Crystal & Symmetry & Case & Method & Mean distance to the nearest neighbour [Å] & Distance between the film's outermost nuclei [Å] & Shortest distance between two atoms [Å] \\
\hline
NbMn$_{2}$ & #194 & (10$\bar{1}$0) slab, 4.1 Å thin film & GGA-PBEsol & 2.420 & 2.936 & 2.294 \\